| formula | symmetry | system | theory | remark | result |
|---|---|---|---|---|---|
| cubic Laves phase YbPt2 | - | - | HSE06 | - | density of states within about 0.4 eV of the Fermi level 0.537 states/eV per atom |
| Sc3ZrGa12 | P4/mmm | Cd substituting for Sc (site 2 of 2), 1 out of 6 | BEEF-vdW | doubtful | density of states within about 0.4 eV of the Fermi level 0.374 states/eV per atom |
| RhCoZnAl | F-43m | neutral Al vacancy, 32-atom supercell | OFR2 | - | density of states within about 0.4 eV of the Fermi level 0.599 states/eV per atom; spin polarisation near the Fermi level -41.04 %; net spin moment of the cell 5.73 μB; largest spin moment on one atom 1.240 μB |
| AuAg12Sn3 | Amm2 | neutral antisite Sn on the Ag sublattice (site 6 of 7), 32-atom supercell | HSEsol | - | density of states within about 0.4 eV of the Fermi level 0.241 states/eV per atom |
| La3Ru2Zn9 | C2/m | Sr substituting for La (17-fold site), 1 out of 6 | BEEF-vdW | - | density of states within about 0.4 eV of the Fermi level 0.655 states/eV per atom |
| Ba2Sr4Bi3O2 | I4/mmm | - | HSE06 | - | density of states within about 0.4 eV of the Fermi level 0.512 states/eV per atom |
| La6In2Au10Ag3Ga9 | C2 | near pair | r²SCAN | - | density of states within about 0.4 eV of the Fermi level 0.489 states/eV per atom; interaction energy of the pair (negative for attraction) 0.099 eV |
| Zr3Ti3Ge2Si | P31m | - | HSE03 | - | density of states within about 0.4 eV of the Fermi level 0.523 states/eV per atom |
| Ni3In | P63/mmc | Ag substituting for Ni, 16.7% Ag | r²SCAN | doubtful | density of states within about 0.4 eV of the Fermi level 0.861 states/eV per atom; spin polarisation near the Fermi level -16.64 %; net spin moment of the cell 0.446 μB |
| Ba2Sr3InGa5 | P-6m2 | Zn substituting for Ga (3-fold site), 1 out of 20 | r²SCAN | - | density of states within about 0.4 eV of the Fermi level 0.539 states/eV per atom |
| CrCoAl5 | P4/mmm | neutral antisite Cr on the Co sublattice, 28-atom supercell | r²SCAN | - | density of states within about 0.4 eV of the Fermi level 0.403 states/eV per atom; spin polarisation near the Fermi level -0.03 %; net spin moment of the cell 14.36 μB; largest spin moment on one atom 3.313 μB |
| CaIrSn | P31m | neutral Ir vacancy (next to 6 Ca and 3 Sn), 27-atom supercell | BEEF-vdW | - | density of states within about 0.4 eV of the Fermi level 0.499 states/eV per atom |
| MAX-phase Ti2GaC | - | Sn substituting for Ga, 1 out of 8 | MS1 | - | density of states within about 0.4 eV of the Fermi level 0.337 states/eV per atom |
| MgSc2ZrO | P2/m | F substituting for O, 1 out of 6 | r²SCAN+SOC | - | density of states within about 0.4 eV of the Fermi level 0.644 states/eV per atom |
| MgLaSn | P6_3/mmc | - | r²SCAN+SOC | - | density of states within about 0.4 eV of the Fermi level 0.511 states/eV per atom |
| Ga2Al4N5As | Cm | S substituting for N (site 2 of 5), 1 out of 10 | r²SCAN | - | density of states within about 0.4 eV of the Fermi level 0.116 states/eV per atom |